{"formula": "SnTiPb2O6", "sg": "P4mm", "case": "+2% biaxial strain in the (001) plane", "xc": "PBEsol", "E(ε) − E(0) [meV/atom]": 6.531, "mean in-plane stress σ_∥ (positive = tensile) [GPa]": 4.349}
{"formula": "21R-SiC", "sg": "R3m", "case": "-2% biaxial strain in the (0001) plane", "xc": "PET-MAD-S 1.6 (machine-learned potential)", "E(ε) − E(0) [meV/atom]": 14.72, "mean in-plane stress σ_∥ (positive = tensile) [GPa]": -11.88}
{"formula": "L10 iron platinum", "sg": "P4/mmm", "case": "+1.6% biaxial strain in the (001) plane", "xc": "r2SCAN", "remark": "doubtful", "E(ε) − E(0) [meV/atom]": 6.358}
{"formula": "ordered Na0.5Li0.5S", "sg": "P3m1", "case": "-0.75% biaxial strain in the (0001) plane", "xc": "PET-OMat-S (machine-learned potential)", "E(ε) − E(0) [meV/atom]": 0.594, "mean in-plane stress σ_∥ (positive = tensile) [GPa]": -0.661}